First-principles data

Crystal, Space group, Case, Method, Remark, Substitution energy E_sub [eV]
monoclinic ordered Cd0.75Zn0.25Se0.5Te0.5, #6, "In dopant on a Cd site (In_{Cd}) (site 2 of 3), site fraction 1/12", LDA, doubtful: it includes the strain energy of another functional's geometry, 0.78